homogeneous gas reaction in which Al(CH3)2Cl and BBr3 swap ligands to yield Al(CH3)BrCl and BBr2CH3 / PBE0-D3(BJ)//ωB97X-D3(BJ) (remark: not checked against measurements) / 298 K activation enthalpy for the singlet channel measured from the separated-reactant asymptote 3.6 kJ mol⁻¹